Calculations on restructured clean m-ZrO₂(001) after substituting 2 F for each of 0.9 O atoms per nm² (cell area 1.07 nm²) with r²SCAN+rVV10 (remark: a rebuilt layer, which a real surface needn't reach; from a provisional projection) yield an arithmetic mean of the F-Zr ICOHP over added F atoms bonded to 2 Zr of -3.39 eV and a mean BO(F–Zr) by ICOBI, added F bonded to 2 Zr of 0.38.

With HSE, we obtain for a substitutional iridium atom in elemental silicon (total magnetic moment 1 μB for q = 0 and 0 μB for q = -1) (remark: from an extrapolated curve; such barriers missed their lab check, and real ones can be far lower) a height of the crossing point above the initial-state minimum in the configuration coordinate diagram, electron capture at q = 0 of 0.00 eV.

Calculations on the Si–Si oxidation reaction between the ClO⁻ anion and the SiF₃–SiH₃ molecular cluster model of silicon in water (stepwise oxidative pathway, 1 M etchant, 3 added explicit waters) with r²SCAN-D4/SMD//B3LYP-D4 (remark: this method missed its lab check; no saddle was found, so a constrained structure stands in for it) yield a G_rel of the Si–O bond-forming, H-transfer transition state TS1 (25 °C, zero at separated reactants) of 36.5 kJ mol⁻¹.

Calculations on the band of the rock of CH2 bonded to C and three Mo (one mode per cell) at the reacting site before the step Et* + H* → C2H6 (earlier: C2H6 dissociates at a bond to H) on bare Mo(110) surface (simulation cell of 1.1 nm²) with rev-vdW-DF2 (remark: not checked against measurements) yield a surface-normal component of the infrared intensity per cell of 0.0 km/mol.